DFT results

Calculations on the initial uptake of (cyclopentadienyl)tris(dimethylamido)hafnium after the inhibitor butanal (100 Pa; a full layer wherever it stays) on clean Ru(0001) surface versus an a-SiO₂ surface with 4.1 OH groups per nm² (precursor at 10 Pa) with transition-state theory on optB88-vdW//r2SCAN+rVV10 (no better than guessing on published processes) (remark: r2SCAN+rVV10 missed its lab check on sticking probabilities; first steps on ideal surfaces, not a film's selectivity; one patch of a glass that a learned potential made; the slab has a lower form; this approach missed its lab check on selectivity; uptake on Ru(0001) may be too high) yield a log10 of the ratio of the uptake rate on Ru(0001) to that on SiO₂ at 150 °C of -11.8, a log10 of the ratio of the uptake rate on Ru(0001) to that on SiO₂ at 250 °C of -11.6 and a log10 of the ratio of the uptake rate on Ru(0001) to that on SiO₂ at 350 °C of -11.5.
Calculations on a substitutional N impurity at a lattice site 3.7 Å beneath the (110) surface of Cu (N relaxes off the site) with RPBE on rescaled rev-vdW-DF2 geometries (remark: the same calculation in rev-vdW-DF2 missed its lab check on pure metals) yield a substitution energy of N for Cu (N referenced to gas-phase NH₃ minus 3/2 H₂, Cu to solid Cu) of 3.81 eV.
Calculations on cation-deficient wurtzite Al₀.₇₅Sc₀.₂₅N with 2.08% of cation sites vacant to compensate Zr on 6.25% of cation sites ((0001) film at -2% biaxial strain, one quasi-random Al32Sc12Zr3N48 cell, single domain) with r2SCAN+rVV10 (remark: not checked against measurements) yield an e33 of 2.25 C/m², an e31 of -0.74 C/m², an e15 of -0.37 C/m² and a piezoelectric modulus e31,f of a laterally clamped film of -1.94 C/m².
With LDA on r2SCAN+rVV10 geometries, we obtain for an MFM capacitor of tetragonal (P4mm) BaTiO₃ (001) with its Ir-terminated IrAl(001) top and bottom electrodes shorted (17 cation planes thick, ending in TiO2, CsCl-type IrAl strained to fit the film, abrupt single-domain model) (remark: not checked against measurements; the electrode is strained by up to 6.2%; carriers spilled into the film in r2SCAN+rVV10, so barriers and fields reflect a pinned band edge, not the interface) an out-of-plane E-field in the film (negative if depolarizing) of -1.3 MV/cm.
With scalar-relativistic r2SCAN, we obtain for an isolated neutral S–La atom pair (lowest electronic state found, positive if the La end is positive) an electric dipole moment at an internuclear distance of 2 Å of 2.79 D and an electric dipole moment at an internuclear distance of 2.2 Å of 4.38 D.
Calculations on pentakis(dimethylamido)tantalum adsorbed on a full inhibitor layer of (dimethylamino)trimethylsilane (bound by SiMe3(NMe2) → SiC5H14N* + ½ H2; 1.9 per nm²) on Ru(0001) (clean surface) (1.57 nm² cell) with optB88-vdW//r2SCAN+rVV10 (remark: not checked against measurements) yield an adsorption energy for molecular (undissociated) adsorption, negative if favourable of -0.82 eV.
With r2SCAN+rVV10, we obtain for the reaction Ru(C6H6)(chd·H)* + H2 → RuH(C6H6)* + chd·H2 on amorphous SiO2 with 4.1 OH per nm², carrying the product of O-H* + Ru(C6H6)(chd) → O-Ru(C6H6)(chd·H)* (1.45 nm² cell) (remark: one patch of a glass that a learned potential made; the precursor's own reaction is doubtful; the reference surface relaxed to a lower form; the slab has a lower form) a r(Ru–H) for the bond formed, product structure of 1.60 Å.
With r2SCAN+rVV10, we obtain for Br-substituted GaN(0001) (1.0 OH replaced per nm², top Ga initially 75% OH-capped and 25% H₂O-capped) (1.05 nm² cell) (remark: the polar slab has an unscreened field; the starting surface has a lower form) a valence-band maximum (VBM) of the upper half-slab on the absolute vacuum scale of -6.66 eV and a conduction band minimum of the slab's upper half relative to vacuum of -3.17 eV.
Calculations on an inhibitor layer of aniline (bound by aniline + OH* → C6H6N* + H2O) on amorphous Al2O3 with 7.2 OH per nm² (1.11 nm² cell) with rev-vdW-DF2//r2SCAN+rVV10 (remark: r2SCAN+rVV10 missed its lab check on layers' densities and losses; one patch of a glass that a learned potential made; the full layer is unfavourable at 200 °C and 100 Pa; the slab has a lower form) yield a differential reaction energy per molecule between coverages of 3.6 and 4.5 nm⁻² of 0.64 eV and a differential reaction energy per molecule between coverages of 4.5 and 5.4 nm⁻² of 1.98 eV.
Calculations on the reaction O-[C3H9Si]* + HfCp(NMe2)3 → O-Hf(C5H5)(NMe2)2* + [C3H9Si]NMe2 (HfCp(NMe2)3 = (cyclopentadienyl)tris(dimethylamido)hafnium) at a full inhibitor layer of (dimethylamino)trimethylsilane (bound by SiMe3(NMe2) + H* → SiC3H9* + C2H7N; 2.5 per nm²) on amorphous HfO2 with 6.7 OH per nm² (1.19 nm² cell, gas at 10 Pa) with transition-state theory on optB88-vdW//r2SCAN+rVV10 (remark: not checked against measurements; a higher saddle may lie on the way; from a constrained structure, not a true saddle; one patch of a glass that a learned potential made; other bonds change too; the separated products may be too high; the true top may be higher; with estimated vibrations) yield a log10 of the net rate per site in s⁻¹ at 150 °C, ignoring competing reactions of -26.2, a log10 of the net rate per site in s⁻¹ at 250 °C, ignoring competing reactions of -22.6 and a log10 of the net rate per site in s⁻¹ at 350 °C, ignoring competing reactions of -20.1.
Calculations on the band of the antisymmetric Ge-H stretch of GeH3 bonded to Ge (2 modes per cell) at the reacting site before the step GeH3* → GeH* + H2(g) (at two bonded surface atoms (Ge-GeH3 and Ge-H)) on otherwise hydrogen-covered germanium (110) face (1.4 nm² cell) with rev-vdW-DF2 yield an average length of the stretching bonds of 1.541 Å.
Calculations on a surface N atom (bonded to 2 H and Si, and to Zn of the adsorbate; level with the adsorbate-free surface's top heavy atom) beside intact adsorbed ZnMe2 on (0001) surface of β-Si₃N₄ with NH₂ and NH coverages of 6.0 and 6.0 nm⁻² (coverage 0.67 per nm²) with r2SCAN+rVV10 yield a nitrogen–hydrogen bond length of 1.02 Å, a nitrogen–silicon bond length of 1.76 Å and a length of the N-Zn bond to the adsorbed species of 2.20 Å.
With rev-vdW-DF2, we obtain for atomic C adsorbed on Al/Ni-terminated NiAl(110) precovered with 4.3 CO per nm² (0.94 nm² cell) a Bader charge on the adsorbate (net) of -1.82 e, a change in work function due to adsorption of 0.00 eV and a wavenumber of the stiffest harmonic adsorbate mode of 738 cm⁻¹.
Calculations on a C atom (in C4H11NSi; bonded to 3 H and C; C-C 1.52 Å) of reacted SiH3(NEt2) (split into C4H11NSi (on Al and Ru) and 2 × H (on Ru)) on bare RuAl(110) (coverage 1.00 per nm²) with RPBE ΔSCF on r2SCAN+rVV10 geometries (remark: not checked against measurements; other products may be lower; the hole is probably overscreened in this small cell; a charge-transfer final state, so the main line may lie higher) yield a core-level C 1s binding-energy shift (relative to C bonded to 3 H and C in gaseous SiH3(NEt2), after adding the adsorbate-free surface's work function) of -0.51 eV.
Calculations on gaseous HCNH (name: iminomethyl radical) with ωB97M-V//ωB97X-D3(BJ) yield a C 2p character of the added electron's orbital in the geometry-optimised anion of 48 %, a N 2p character of the added electron's orbital in the geometry-optimised anion of 20 %, a C 2s character of the added electron's orbital in the geometry-optimised anion of 15 %, a H 1s character of the added electron's orbital in the geometry-optimised anion of 5 %, a fraction of the excess-electron orbital not spanned by the occupied free-atom shells at the anion equilibrium geometry of 9 % and a root-mean-square radius of the excess electron's orbital at the optimized anion geometry of 1.6 Å.
With ωB97M-V//PBE0-D3(BJ) in PySCF, we obtain for the gas-phase reaction InCl2(NEt2) → InHCl2 + EtN=CHMe (remark: not checked against measurements) a ΔH_rxn at 298 K of 73.2 kJ/mol.
Calculations on the gas-phase dissociative electron attachment e⁻ + TaF4(NHtBu) → TaF3(NHtBu) + F⁻ with B2GP-PLYP-D3(BJ)//ωB97X-D3(BJ) (remark: not checked against measurements) yield a thermodynamic threshold energy at 0 K of 2.86 eV.
Calculations on a surface Ga atom (bonded to 4 O, and to N of the adsorbate; 1.0 Å below the adsorbate-free surface's top heavy atom) beside intact adsorbed SiH3(NMe2) on amorphous InGaZnO₄ with 6.9 OH groups/nm² (coverage 0.86 per nm²) with r2SCAN ΔSCF on r2SCAN+rVV10 geometries (remark: its lab check passed, but had no case like this; one small patch, and a learned potential made the glass; the surface is metastable, as it has a lower form; partly dissociated, with a bond stretched by over 18%; its calibration, in a metal, may not carry over) yield an EB(Ga 2p3/2) (adsorbate-free surface E_vac = 0, calibrated to one experimental line) of 1121.92 eV.
With HSE06, we obtain for a •Si≡Si_3 centre near the interface of Si(001)/SiO₂/Al₂O₃ (0.5 Å into the Si from interface 1, the upper (001) face of Si against SiO2) (remark: one site in one model; this method failed its lab check) a vertical CTL (0 → -1) referenced to the Si VBM of 1.09 eV, a reorganisation energy released in charge state -1 after vertical charge transition from 0 of 0.30 eV, a vertical CTL (-1 → 0) referenced to the Si VBM of 0.40 eV, a reorganisation energy released in charge state 0 after vertical charge transition from -1 of 0.39 eV and a configuration-coordinate difference ΔQ between the 0 and -1 charge states of 3.0 amu^½ Å.
With DD-PBE0 on HSE06 geometries, we obtain for the Au-C pair (AuSi–CSi) in diamond cubic Si (Fd-3m, cubic) (charge 0, spin 1/2, about Cs symmetry, nucleus: Si with 3 Si at 2.34 to 2.40 Å and 1 Au at 2.47 Å, 3.75 Å from the atom with the most spin, mean of 2 alike) a spin-up minus spin-down electron count in the atom's Voronoi cell of 0.059 electrons.
With CCSD(T)//ωB97X-D3(BJ), we obtain for the gas-phase electron-impact dissociative ionization e + H₃PO₃ → PO(OH)₂⁺ + H + 2e (parent molecule: phosphonic acid) (remark: not checked against measurements) a thermodynamic threshold energy at 0 K of 12.03 eV.
With ωB97X-D3(BJ), we obtain for the product complex in the MoCl₃ + CH₃Cl abstraction channel of the gas-phase MoCl₄ + CH₃ reaction (quartet) a Mo–Cl separation for the bond that undergoes scission in the reaction of 2.61 Å, a Mayer bond order of the Mo–Cl bond broken in the reaction of 0.39, a carbon–chlorine distance for the bond that the reaction forms of 1.79 Å and a C-Cl Mayer bond order (bond formed by the reaction) of 0.90.
With r2SCAN, we obtain for epsilon-NiIn (P6/mmm, hexagonal) (r2SCAN structure) a mean Fermi velocity vF of 7.25 ×10⁵ m/s.
Calculations on an isolated neutral Ca–Sb atom pair (lowest electronic state found, head-on collision, by centre-of-mass energy) with scalar-relativistic r2SCAN (remark: not checked against measurements) yield an internuclear separation at closest approach for E = 1 eV of 2.167 Å, an internuclear separation at closest approach for E = 3 eV of 2.006 Å, an internuclear separation at closest approach for E = 10 eV of 1.741 Å, an internuclear separation at closest approach for E = 30 eV of 1.456 Å, an internuclear separation at closest approach for E = 100 eV of 1.141 Å and an internuclear separation at closest approach for E = 300 eV of 0.855 Å.